α-Al2O3 (space group R-3c), pair made of a Ca-for-Al substitution and a Hf-for-Al substitution (Ca(Al)–Hf(Al)), in its lowest form at each charge
functional: DD-r²SCAN
remark: not checked against measurements
(0/1+) donor level above the valence band: 1.64 eV
pressure coefficient of the energy separation from the VBM up to the (+1/0) level: -3 meV/GPa
∂(E_CBM − ε(+1/0))/∂P: 54 meV/GPa